According to r²SCAN on r²SCAN+rVV10 geometries, an O atom (bonded to C) of intact adsorbed CoCp(CO)2 on clean a-InGaZnO4 slab (coverage 0.86 per nm²) (remark: one small patch, and a learned potential made the glass; a bond of the surface opens) has a net Bader charge of the oxygen atom in the ground state of -1.14 e, a Bader charge on O in the core-hole state, including the charge of the hole of -0.68 e and a Bader electron gain ΔN of the adsorbate in response to core ionization (overestimates the transferred charge) of 0.25. At the r²SCAN on r²SCAN+rVV10 geometries level, an O atom (in CO2; bonded to C, and to Si of the surface; accepting an H bond from O) of reacted CO2 (inserted into a surface Si-O bond) on amorphous SiO2 with 4.1 OH per nm² (coverage 0.69 per nm²) (remark: one small patch, and a learned potential made the glass; the surface is metastable, as it has a lower form; other products may be lower) shows a net Bader charge of the oxygen atom in the ground state of -1.38 e, a Bader charge on O in the core-hole state, including the charge of the hole of -0.78 e and a Bader electron gain ΔN of the adsorbate in response to core ionization (overestimates the transferred charge) of 0.30. At the r2SCAN meta-GGA level, migration of the O interstitial in TaN [#187] (at the highest saddle for diffusion along [001], O next to 3 N and 6 Ta) shows a Bader charge on O of -1.29 e and a QTAIM atomic basin volume of O of 7.4 Å³. At the r²SCAN on r²SCAN+rVV10 geometries level, a surface O atom (bonded to 3 Mo, and to Ti of the adsorbate; 0.1 Å above the adsorbate-free surface's top heavy atom) beside reacted TiCl4 (split into Cl2Ti (on Mo and O) and 2 × Cl (on Mo)) on p(2×1)-O/Mo(110) (0.5 ML, threefold hollow) (coverage 0.89 per nm²) (remark: other products may be lower) shows a net Bader charge of the oxygen atom in the ground state of -1.17 e and a Bader charge on O in the core-hole state, including the charge of the hole of -0.79 e. At the r²SCAN on r²SCAN+rVV10 geometries level, an O atom (bonded to C, and to Al of the surface) of intact adsorbed HCOOH on amorphous Al2O3 with 7.2 F per nm² (coverage 0.90 per nm²) (remark: one small patch, and a learned potential made the glass; the surface is metastable, as it has a lower form) shows a net Bader charge of the oxygen atom in the ground state of -1.30 e, a Bader charge on O in the core-hole state, including the charge of the hole of -0.73 e and a Bader electron gain ΔN of the adsorbate in response to core ionization (overestimates the transferred charge) of 0.10. According to r²SCAN on r²SCAN+rVV10 geometries, a surface O atom (bonded to H and Si, and to Ga of the adsorbate; donating an H bond to O; level with the adsorbate-free surface's top heavy atom) beside intact adsorbed GaEt3 on Si(100)(2×1) with 0.5 ML OH and 0.5 ML H paired on each dimer, with OH confined to one side of the row (coverage 0.85 per nm²) has a net Bader charge of the oxygen atom in the ground state of -1.50 e and a Bader charge on O in the core-hole state, including the charge of the hole of -0.95 e. According to r2SCAN meta-GGA, an O vacancy defect adjacent to substitutional Ge on the Zr site in baddeleyite (ZrO2) (charge 0, on the O site with 3 Zr at 2.05 to 2.16 Å) has a net Bader charge of one oxygen atom located 4.0 Å from the centre of the defect of -1.37 e, a net Bader charge of one zirconium atom located 4.3 Å from the centre of the defect of 2.67 e, a net Bader charge of one oxygen atom located 5.0 Å from the centre of the defect of -1.30 e and a net Bader charge of one oxygen atom located 5.1 Å from the centre of the defect of -1.35 e. At the r²SCAN on r²SCAN+rVV10 geometries level, a surface O atom (bonded to 2 H and Hf; donating an H bond to F; 0.4 Å above the adsorbate-free surface's top heavy atom) beside intact adsorbed MoF6 on amorphous HfO2 with 6.7 OH per nm² (coverage 0.84 per nm²) (remark: one small patch, and a learned potential made the glass; partly dissociated, with a bond stretched by over 18%; a bond of the surface opens) shows a net Bader charge of the oxygen atom in the ground state of -1.31 e and a Bader charge on O in the core-hole state, including the charge of the hole of -0.95 e. According to r²SCAN on r²SCAN+rVV10 geometries, a surface O atom (bonded to Ru, and to B of the adsorbate; 0.9 Å above the adsorbate-free surface's top heavy atom) beside reacted BCl3 (split into BCl2 (on O and Ru) and Cl (on Ru)) on Ru(0001)-p(2×2)-O (θ = 1/4, hcp sites) (coverage 0.99 per nm²) (remark: other products may be lower) has a net Bader charge of the oxygen atom in the ground state of -1.39 e and a Bader charge on O in the core-hole state, including the charge of the hole of -0.86 e. At the r²SCAN on r²SCAN+rVV10 geometries level, an O atom (in CO; bonded to C; one of 2 alike) of reacted Mo(CO)6 (split into C4MoO4 (on Rh) and 2 × CO (on Rh)) on bare (111)-oriented rhodium surface (coverage 1.01 per nm²) (remark: other products may be lower) shows a net Bader charge of the oxygen atom in the ground state of -1.09 e, a Bader charge on O in the core-hole state, including the charge of the hole of -0.72 e and a Bader electron gain ΔN of the adsorbate in response to core ionization (overestimates the transferred charge) of 0.92. At the r2SCAN meta-GGA level, an added oxygen atom in amorphous W4N (in one cell, at the highest saddle of the easiest endless path, with nearby atoms W 1.91, W 1.99, W 2.04 Å away) (remark: a learned potential made the glass) shows an O Bader charge of -1.19 e, a partial atomic volume Ω_O (rough estimate) of 10.7 Å³ and a max. host atom displacement (W moves most) of 0.60 Å. At the r²SCAN on r²SCAN+rVV10 geometries level, an O atom (in Cl2HMoO; bonded to Mo) of reacted MoO2Cl2 (split into Cl2HMoO (with H from the slab, on Ge) and O (on Si)) on (2×1)-reconstructed Si0.5Ge0.5(100) with each dimer atom capped by a single H (coverage 0.82 per nm²) (remark: one random arrangement of the alloy; other products may be lower) shows a net Bader charge of the oxygen atom in the ground state of -0.74 e.